DFT results

compound; symmetry; system; functional; remark; result
Al3O3N; R-3m; -; r2SCAN; without LO-TO splitting; ω_max(Γ) 882 cm⁻¹
Al3Li4Ge3O12Cl; P-43n; at a temperature of 300 K; r2SCAN; -; "100 × F_cubic/F_harmonic at classical thermal displacements 16; 100 × τ_4ph⁻¹/τ_total⁻¹ for heat-carrying modes 7; percentage of lattice thermal conductivity from wave-like tunnelling 8"
MgNb4O10; P1; holes; r2SCAN with spin–orbit coupling; The undoped crystal's own electrons and holes change the coefficient by 10 μV/K or more up to 10¹⁹ per cm³ at 600 K and up to 10²⁰ at 900 K, and the second set's often at heavier doping and lower temperature too. Those values, of which some even have their sign reversed, hang on the gap, and on giving electrons and holes the same relaxation time. r2SCAN usually makes a gap too narrow. HSE06 gives these bands a gap of 1.26 eV; "peak thermoelectric power factor per relaxation time at 300 K 16 ×10¹⁰ W/(m K² s); peak thermoelectric power factor per relaxation time at 600 K 22 ×10¹⁰ W/(m K² s); peak thermoelectric power factor per relaxation time at 900 K 20 ×10¹⁰ W/(m K² s)"
Er6Cu16Al7; Fm-3m; -; r2SCAN; -; "square root of the per-axis mean-square displacement (MSD) of Er at 298 K 0.077 Å; square root of the per-axis mean-square displacement (MSD) of Cu at 298 K 0.085 Å; square root of the per-axis mean-square displacement (MSD) of Al at 298 K 0.079 Å"
MnNiNd2O6; P21/c; -; r2SCAN+U; -; "average on-site force constant of Nd 203 N/m; average on-site force constant of Ni 225 N/m; average on-site force constant of Mn 461 N/m; average on-site force constant of O 185 N/m"
Cu2CaGe2; I4/mmm; holes; r2SCAN with spin–orbit coupling; The undoped crystal's own electrons and holes change the coefficient by 10 μV/K or more up to 10²¹ per cm³ at 300 K, up to 10²¹ at 600 K and up to 10²¹ at 900 K, and the second set's often at heavier doping and lower temperature too. Those values hang on the overlap, and on giving electrons and holes the same relaxation time. r2SCAN can close a real gap; "Seebeck coefficient at 600 K and a carrier concentration of 1e+18 cm⁻³ 4 uV/K; Seebeck coefficient at 600 K and a carrier concentration of 1e+19 cm⁻³ 4 uV/K; Seebeck coefficient at 600 K and a carrier concentration of 1e+20 cm⁻³ 4 uV/K; Seebeck coefficient at 600 K and a carrier concentration of 1e+21 cm⁻³ 3 uV/K"
double perovskite TaLa2LiO6; -; -; r2SCAN; -; cohesive energy including spin-orbit coupling 6.78 eV per atom
UCrO4; Pbcn; at a temperature of 300 K; r2SCAN+U; -; "single-grain lattice thermal conductivity κl (a axis, 100 nm grain) 7.9 W/(m K); intragrain lattice thermal conductivity along b for a grain size of 100 nm 3.9 W/(m K); phonon thermal conductivity in the c direction inside one 100 nm grain 7.2 W/(m K)"